Task: estimate the DFT-PBEsol result for Ag$_5$Au$_7$ (C2/m, #12) (remark: without LO-TO splitting).
Answer: highest zone-center phonon frequency 169 cm⁻¹

Q: What does PET-OMat-S (machine-learned potential) give for CrGe$_2$ (Pnma, #62) (remark: without LO-TO splitting)?
A: The highest zone-center phonon frequency is 325 cm⁻¹.

Q: What does DFT-PBEsol give for PtHfSi (P2$_1$/m, #11) (remark: without LO-TO splitting)?
A: The highest zone-center phonon frequency is 394 cm⁻¹.

Q: What does PET-OMat-S (machine-learned potential) give for GaIn$_2$P$_2$Sb (Imm2, #44) (remark: without LO-TO splitting)?
A: The highest zone-center phonon frequency is 329 cm⁻¹.

Q: What does DFT-PBEsol give for Sn$_2$Ni$_2$Sb (P2$_1$/m, #11) (remark: without LO-TO splitting)?
A: The highest zone-center phonon frequency is 228 cm⁻¹.

Q: What does SevenNet-l3i5 (machine-learned potential) give for RuPdF$_6$ (R$\bar{3}$, #148) (remark: without LO-TO splitting)?
A: The highest zone-center phonon frequency is 483 cm⁻¹.

Task: estimate the DFT-PBEsol result for CsAgTeCl6 (P312) (remark: without LO-TO splitting).
Answer: highest zone-center phonon frequency 274 cm⁻¹

Q: What does DFT-PBEsol give for Cu$_2$Ni$_2$Ru (R$\bar{3}$m, #166) (remark: without LO-TO splitting)?
A: The highest zone-center phonon frequency is 277 cm⁻¹.

Task: estimate the DFT-PBEsol result for Cu$_2$AgCa$_2$ (C2/c, #15) (remark: without LO-TO splitting).
Answer: highest zone-center phonon frequency 205 cm⁻¹

Q: What does PET-OMat-S (machine-learned potential) give for MgCuP (F-43m) (remark: without LO-TO splitting)?
A: The highest zone-center phonon frequency is 320 cm⁻¹.

Q: What does DFT-PBEsol give for CuNi$_3$Y$_2$ (P6$_3$/mmc, #194) (remark: without LO-TO splitting)?
A: The highest zone-center phonon frequency is 248 cm⁻¹.

Q: What does PET-MAD-S 1.6 (machine-learned potential) give for Al$_4$Ba$_3$ (Immm, #71) (remark: without LO-TO splitting)?
A: The highest zone-center phonon frequency is 284 cm⁻¹.